DFT results

## 4H-SiC (P63mc), K on Si's site, 4H polytype, quasi-cubic (k) Si site, charge +1, 2 unpaired electrons
HSE06 (partly with r²SCAN force constants) + T-matrix results
remark: not checked against measurements; the defect's scattering is probably a little low; a charged defect's resonance can depend on the cell's size; leaves out scattering by the defect's spin or reorientation; from a small supercell, whose images affect the defect strongly
lowest resonant phonon-scattering frequency (sharp or broad, from the scattering phase shifts): 4.5 THz